First-principles data

With r2SCAN+rVV10, we obtain for an S atom (in SH; bonded to H, and to Si of the surface) of reacted H2S (split into SH (on Si) and H (on Si)) on Si(111)-2×2 with adatoms plus rest atoms, clean (coverage = 0.65/nm2) (remark: the real surface's full reconstruction is left out; other products may be lower) a S–H bond length of 1.35 Å, an adsorbate–surface S–Si bond length of 2.15 Å and a vertical position with respect to the top non-H surface atom prior to adsorption of 2.4 Å.

Calculations on an S atom (bonded to H and C, and to Zr of the surface; donating an H bond to O) of intact adsorbed BuSH on hydroxylated monoclinic ZrO2(-111), with 4.5 bridging OH per nm² (coverage 0.75 per nm²) with r2SCAN+rVV10 (remark: at best metastable, as a reacted form is lower; a bond of the surface opens) yield a S–H bond length of 1.40 Å, a S–C bond length of 1.83 Å, an adsorbate–surface S–Zr bond length of 2.83 Å, a r(H···O) as hydrogen-bond donor of 1.67 Å and a vertical position with respect to the top non-H surface atom prior to adsorption of 1.5 Å.